Calculations on cubic CsMoF3 [Pm-3m] with GGA-PBEsol yield an incompressibility of 90 GPa. Calculations on rhombohedral TiAlO3 [R3c] with MACE-MPA-0 (machine-learned potential) yield an incompressibility of 197 GPa. With r²SCAN, we obtain for cubic BaWO3 [Pm-3m] an incompressibility of 206 GPa. With GGA-PBEsol, we obtain for beta′-AgZn [Pm-3m] (remark: doubtful) an incompressibility of 116 GPa. Calculations on Li3As [P6/mmm] with GGA-PBE yield an incompressibility of 26 GPa. Calculations on orthorhombic SrCaAsI [Pmm2] with PET-OMAD-S (machine-learned potential) yield an incompressibility of 21 GPa. With PET-MAD-S 1.6 (machine-learned potential), we obtain for Zr4GeBi7 [Pm] an incompressibility of 76 GPa. With r²SCAN, we obtain for B2 WMo an incompressibility of 304 GPa. With GGA-PBEsol, we obtain for trigonal Mg4S3Te [P3m1] an incompressibility of 50 GPa. Calculations on zinc blende SiGe [F-43m] with RPBE yield an incompressibility of 70 GPa. With SevenNet-l3i5 (machine-learned potential), we obtain for Zr5AgSn3 [P63/mcm] an incompressibility of 107 GPa. With MACE-MPA-0 (machine-learned potential), we obtain for monoclinic Zr5WN6 [C2/m] an incompressibility of 262 GPa. With GGA-PBEsol, we obtain for SnSi4C5 [I-4m2] an incompressibility of 201 GPa. Calculations on orthorhombic SnSi7 [Pmm2] with r²SCAN yield an incompressibility of 87 GPa. Calculations on cubic Ba2LaTaO6 [Fm-3m] with PET-MAD-S 1.6 (machine-learned potential) yield an incompressibility of 124 GPa. Calculations on cubic TaMo [Pm-3m] with MACE-MPA-0 (machine-learned potential) yield an incompressibility of 271 GPa.